First-principles data

We ran DFT-HSE06 on MgPb<sub>3</sub>S<sub>4</sub> (R-3m) and found that its theoretical band-gap energy is 0.81 eV.

We ran DFT-r2SCAN on Pb2BeSSe2 (I4mm) and found that its theoretical band-gap energy is 0.24 eV.

We ran HSEsol on Rb<sub>2</sub>Ag<sub>2</sub>ZrSe<sub>4</sub> (C222) (under 1 GPa pressure) and found that its theoretical band-gap energy is 2.44 eV.

When RbCuMnTe<sub>2</sub> (I-4m2) is calculated with DFT-HSE06, the theoretical band-gap energy is 1.78 eV.

When CaCu2O3 (Pmmn) (+1% biaxial strain in the (001) plane, other dimensions held) is calculated with DFT-HSE06, the theoretical band-gap energy is 0.00 eV.

We ran PBEsol+DMFT on MnNb2O6 (P42/mnm) and found that its theoretical band-gap energy is 2.12 eV.

When La<sub>3</sub>Cu<sub>2</sub>Sn<sub>4</sub> (C2/m) ((100) biaxial strain, ε = -2%) is calculated with DFT-HSE06, the theoretical band-gap energy is 0.00 eV.

When KBa<sub>2</sub>BiO<sub>5</sub> (Immm) ((010) biaxial strain, ε = -1.5%) is calculated with DD-RSH-CAM, the theoretical band-gap energy is 4.64 eV.

When InN (F-43m) is calculated with DFT-PBEsol, the theoretical band-gap energy is 0.00 eV. Experiment gives it a band gap of 0.61 eV (zincblende, direct).

When Ti8Al4CN3 (P-3m1) (-3% uniaxial strain along [1-100]) is calculated with optB86b-vdW, the theoretical band-gap energy is 0.00 eV.

We ran DFT-HSE06 on Cs<sub>2</sub>LiNF<sub>6</sub> (Fm-3m) (under 9 GPa pressure) and found that its theoretical band-gap energy is 4.14 eV.

We ran M06-HF on wolframite-type ScTaO<sub>4</sub> (under uniaxial strain of +1.2% in the [010] direction) and found that its theoretical band-gap energy is 12.79 eV.